SiI2N(CH3)2_ads → SiIN(CH3)2_ads + I_ads on silicon-terminated TaSi2(10-12) / harmonic transition-state theory on rev-vdW-DF2 (remark: this method missed its lab check on barriers) / log10 of the forward rate constant in s⁻¹ (200 °C) 9.7 / log10 of the forward rate constant in s⁻¹ (300 °C) 10.2 / log10 of the forward rate constant in s⁻¹ (400 °C) 10.6
loss of one H atom from adsorbed CH3CNHCH3 to the Ru(0001) surface, leaving CH3CNHCH2* and H* / harmonic transition-state theory on r2SCAN+rVV10//rev-vdW-DF2 (remark: the same calculation in rev-vdW-DF2 missed its lab check on barriers) / log10 of the forward rate constant in s⁻¹ (200 °C) 6.0 / log10 of the forward rate constant in s⁻¹ (300 °C) 7.2 / log10 of the forward rate constant in s⁻¹ (400 °C) 8.0 / log10 of the backward rate constant in s⁻¹ (300 °C, per site at unit coverages) 4.2
reaction Ru(chd)(CO)3* → Ru(chd)(CO)2* + CO* on Ru/Si-terminated CsCl-type RuSi(110) precovered with 12.9 Si per nm², 1.7 nm² cell, chd: 1,3-cyclohexadiene / harmonic transition-state theory on rev-vdW-DF2 (remark: this method missed its lab check on clean surfaces' barriers; may be too fast, as any rise to the separated fragments isn't counted) / log10 of the forward rate constant in s⁻¹ (200 °C) 1.8 / log10 of the forward rate constant in s⁻¹ (300 °C) 3.4 / log10 of the forward rate constant in s⁻¹ (400 °C) 4.6 / log10 of the reaction probability per collision from the gas (300 °C) -8.2
the reaction SiH2CH3* → SiHCH3* + H* on Ni/Si-terminated NiSi(111) / harmonic transition-state theory on RPBE//rev-vdW-DF2 / log10 of the forward rate constant in s⁻¹ (200 °C) 8.0 / log10 of the forward rate constant in s⁻¹ (300 °C) 8.8 / log10 of the forward rate constant in s⁻¹ (400 °C) 9.4 / log10 of the backward rate constant in s⁻¹ (300 °C, per site at unit coverages) 5.5
the reaction CNH2* → CNH* + H* on Si-terminated IrSi(011) (axes b < a < c) / harmonic transition-state theory on RPBE//rev-vdW-DF2 / log10 of the forward rate constant in s⁻¹ (200 °C) 0.6 / log10 of the forward rate constant in s⁻¹ (300 °C) 2.7 / log10 of the forward rate constant in s⁻¹ (400 °C) 4.2 / log10 of the backward rate constant in s⁻¹ (300 °C, per site at unit coverages) 2.4
reaction of adsorbed Al(CH3CH(CH2)CH3)3 with adsorbed RhCl(CO)2 to give adsorbed Al(CH3CH(CH2)CH3)3Cl and Rh(CO)2 on the Al/Rh-terminated (110) surface of RhAl / harmonic transition-state theory on rev-vdW-DF2 (remark: this method missed its lab check on barriers; only an estimate, as no saddle converged) / log10 of the forward rate constant in s⁻¹ (200 °C, per site at unit coverages) -0.9 / log10 of the forward rate constant in s⁻¹ (300 °C, per site at unit coverages) 1.6 / log10 of the forward rate constant in s⁻¹ (400 °C, per site at unit coverages) 3.4 / log10 of the backward rate constant in s⁻¹ (300 °C, per site at unit coverages) -1.7
surface reaction SiF3N(CH3)2* → SiF2N(CH3)2* + F* on the Ni-terminated δ-Ni2Si(100) surface (axes b < a < c) / harmonic transition-state theory on RPBE//rev-vdW-DF2 / log10 of the forward rate constant in s⁻¹ (200 °C) -0.5 / log10 of the forward rate constant in s⁻¹ (300 °C) 1.7 / log10 of the forward rate constant in s⁻¹ (400 °C) 3.2 / log10 of the backward rate constant in s⁻¹ (300 °C, per site at unit coverages) 0.3 / log10 of the reaction probability per collision from the gas (300 °C) -16.8
loss of one O atom from adsorbed CF3C(O)O to the Ir(211) surface, leaving CF3CO* and O* / harmonic transition-state theory on rev-vdW-DF2 (remark: this method missed its lab check on barriers) / log10 of the forward rate constant in s⁻¹ (200 °C) 0.5 / log10 of the forward rate constant in s⁻¹ (300 °C) 2.6 / log10 of the forward rate constant in s⁻¹ (400 °C) 4.1 / log10 of the backward rate constant in s⁻¹ (300 °C, per site at unit coverages) 0.5
cleavage of iodine from surface-bound Al(CH3)ClI, with Al(CH3)Cl and I both staying adsorbed, on θ-CuAl2(001) terminated by aluminum / harmonic transition-state theory on RPBE//rev-vdW-DF2 / log10 of the forward rate constant in s⁻¹ (200 °C) 10.8 / log10 of the forward rate constant in s⁻¹ (300 °C) 11.2 / log10 of the forward rate constant in s⁻¹ (400 °C) 11.4 / log10 of the backward rate constant in s⁻¹ (300 °C, per site at unit coverages) 11.6 / log10 of the reaction probability per collision from the gas (300 °C) 0.0
the reaction CH2* → CH* + H* on Cu(111) / harmonic transition-state theory on optB88-vdW//rev-vdW-DF2 (remark: the same calculation in rev-vdW-DF2 missed its lab check on barriers) / log10 of the forward rate constant in s⁻¹ (200 °C) 2.9 / log10 of the forward rate constant in s⁻¹ (300 °C) 4.6 / log10 of the forward rate constant in s⁻¹ (400 °C) 5.8 / log10 of the backward rate constant in s⁻¹ (300 °C, per site at unit coverages) 8.4
Langmuir–Hinshelwood step CoCl* + H* → Co* + HCl* on the Al/Co-terminated (110) face of CoAl / harmonic transition-state theory on RPBE//rev-vdW-DF2 (remark: the program warned about an electronic state; no saddle was found on the path) / log10 of the forward rate constant in s⁻¹ (200 °C, per site at unit coverages) -6.3 / log10 of the forward rate constant in s⁻¹ (300 °C, per site at unit coverages) -2.6 / log10 of the forward rate constant in s⁻¹ (400 °C, per site at unit coverages) 0.0
reaction SiH4* + Cl* → SiH3* + HCl* on Si-terminated C54-TiSi2(111) precovered with 10.3 Cl per nm², lateral cell area: 1.36 nm² / harmonic transition-state theory on optB88-vdW//rev-vdW-DF2 (remark: the same calculation in rev-vdW-DF2 missed its lab check on clean surfaces' barriers; the surface itself rearranges; the layer rearranges into a lower form than its reference; the layer has a lower arrangement that the search missed; the layer rearranges into a higher form than its reference, and a lower one may exist; may include a further rebuilding of the surface; a lower path may have been missed; only an estimate, as no saddle converged) / log10 of the forward rate constant in s⁻¹ (200 °C, per site at unit coverages) -13.5 / log10 of the forward rate constant in s⁻¹ (300 °C, per site at unit coverages) -9.3 / log10 of the forward rate constant in s⁻¹ (400 °C, per site at unit coverages) -6.4
SiCl2N(C(CH3)(NCH(CH3)2))(CH(CH3)2)* → iPr-amd* + SiCl2* on the Si-terminated NiSi2(111) surface, iPr-amd: N,N'-diisopropylacetamidinate / harmonic transition-state theory on rev-vdW-DF2 (remark: this method missed its lab check on barriers) / log10 of the forward rate constant in s⁻¹ (200 °C) 3.8 / log10 of the forward rate constant in s⁻¹ (300 °C) 5.4 / log10 of the forward rate constant in s⁻¹ (400 °C) 6.5 / log10 of the backward rate constant in s⁻¹ (300 °C, per site at unit coverages) 3.9
the reaction HCOOH* → HCOO* + H* on Mo(110) precovered with 1.7 PhEt per nm², 1.75 nm² cell, PhEt: ethylbenzene / harmonic transition-state theory on rev-vdW-DF2 (remark: this method missed its lab check on clean surfaces' barriers; the search may have missed a lower arrangement of the layer) / log10 of the forward rate constant in s⁻¹ (200 °C) 8.8 / log10 of the forward rate constant in s⁻¹ (300 °C) 9.5 / log10 of the forward rate constant in s⁻¹ (400 °C) 10.1 / log10 of the backward rate constant in s⁻¹ (300 °C, per site at unit coverages) -2.2
Br loss from adsorbed Mo(NH2)Br3 to give Mo(NH2)Br2* and Br* on β-Mo2N(001) with Mo/N termination / harmonic transition-state theory on RPBE//rev-vdW-DF2 / log10 of the forward rate constant in s⁻¹ (200 °C) 7.8 / log10 of the forward rate constant in s⁻¹ (300 °C) 8.7 / log10 of the forward rate constant in s⁻¹ (400 °C) 9.3 / log10 of the backward rate constant in s⁻¹ (300 °C, per site at unit coverages) 10.1
reaction MoF* → Mo* + F* on Mo/Si-terminated tetragonal MoSi2(110) / harmonic transition-state theory on r2SCAN+rVV10//rev-vdW-DF2 (remark: the same calculation in rev-vdW-DF2 missed its lab check on barriers) / log10 of the forward rate constant in s⁻¹ (200 °C) 0.9 / log10 of the forward rate constant in s⁻¹ (300 °C) 2.9 / log10 of the forward rate constant in s⁻¹ (400 °C) 4.3 / log10 of the backward rate constant in s⁻¹ (300 °C, per site at unit coverages) 10.8
the reaction CH3C(CH)N* → CH3CCH* + N* on Si-terminated Mo3Si(110) / harmonic transition-state theory on rev-vdW-DF2 (remark: this method missed its lab check on barriers) / log10 of the forward rate constant in s⁻¹ (200 °C) -0.8 / log10 of the forward rate constant in s⁻¹ (300 °C) 1.7 / log10 of the forward rate constant in s⁻¹ (400 °C) 3.4 / log10 of the backward rate constant in s⁻¹ (300 °C, per site at unit coverages) 7.5
elementary step SiCl3CH2CHCH2* → SiCl2CH2CHCH2* + Cl* on the Si-terminated (011) surface of MnP-type RhSi (axes b < a < c) / harmonic transition-state theory on rev-vdW-DF2 (remark: this method missed its lab check on barriers) / log10 of the forward rate constant in s⁻¹ (200 °C) 3.0 / log10 of the forward rate constant in s⁻¹ (300 °C) 4.7 / log10 of the forward rate constant in s⁻¹ (400 °C) 6.0 / log10 of the backward rate constant in s⁻¹ (300 °C, per site at unit coverages) -6.8 / log10 of the reaction probability per collision from the gas (300 °C) -5.3
reaction CH3C(O)O* + O* → CH2C(O)O* + OH* on the Rh(211) surface / harmonic transition-state theory on rev-vdW-DF2 (remark: this method missed its lab check on barriers) / log10 of the forward rate constant in s⁻¹ (200 °C, per site at unit coverages) -3.1 / log10 of the forward rate constant in s⁻¹ (300 °C, per site at unit coverages) -0.6 / log10 of the forward rate constant in s⁻¹ (400 °C, per site at unit coverages) 1.3 / log10 of the backward rate constant in s⁻¹ (300 °C, per site at unit coverages) 2.2
breakdown of CNH2 already adsorbed on N/Ti-terminated TiN(100) into NH2* and adsorbed C / harmonic transition-state theory on optB88-vdW//rev-vdW-DF2 (remark: the same calculation in rev-vdW-DF2 missed its lab check on barriers) / log10 of the forward rate constant in s⁻¹ (200 °C) 7.8 / log10 of the forward rate constant in s⁻¹ (300 °C) 8.9 / log10 of the forward rate constant in s⁻¹ (400 °C) 9.6 / log10 of the backward rate constant in s⁻¹ (300 °C, per site at unit coverages) 6.3
the reaction CH3C(CH)NC(CH3)N* → CH3C(CH)N* + CH3CN* on Al/Ni-terminated NiAl(110) / harmonic transition-state theory on RPBE//rev-vdW-DF2 / log10 of the forward rate constant in s⁻¹ (200 °C) -1.8 / log10 of the forward rate constant in s⁻¹ (300 °C) 0.8 / log10 of the forward rate constant in s⁻¹ (400 °C) 2.7 / log10 of the backward rate constant in s⁻¹ (300 °C, per site at unit coverages) 2.8
the reaction TiCpCl3* + SiH3* → TiCpCl2* + SiH3Cl* on Si-terminated TiSi(210) (axes b < c < a) / harmonic transition-state theory on RPBE//rev-vdW-DF2 / log10 of the forward rate constant in s⁻¹ (200 °C, per site at unit coverages) 9.9 / log10 of the forward rate constant in s⁻¹ (300 °C, per site at unit coverages) 10.3 / log10 of the forward rate constant in s⁻¹ (400 °C, per site at unit coverages) 10.6 / log10 of the backward rate constant in s⁻¹ (300 °C, per site at unit coverages) 8.4
loss of one H atom from adsorbed CH3C(O)CHC(CH2)O to the Ni(111) surface, leaving CH2C(O)CHC(CH2)O* and H* / harmonic transition-state theory on optB88-vdW//rev-vdW-DF2 (remark: the same calculation in rev-vdW-DF2 missed its lab check on barriers) / log10 of the forward rate constant in s⁻¹ (200 °C) 7.0 / log10 of the forward rate constant in s⁻¹ (300 °C) 8.0 / log10 of the forward rate constant in s⁻¹ (400 °C) 8.7 / log10 of the backward rate constant in s⁻¹ (300 °C, per site at unit coverages) 8.3
the reaction CHOH* → HCO* + H* on Al-terminated γ-TiAl(110) / harmonic transition-state theory on RPBE//rev-vdW-DF2 / log10 of the forward rate constant in s⁻¹ (200 °C) 8.7 / log10 of the forward rate constant in s⁻¹ (300 °C) 9.4 / log10 of the forward rate constant in s⁻¹ (400 °C) 10.0 / log10 of the backward rate constant in s⁻¹ (300 °C, per site at unit coverages) 0.1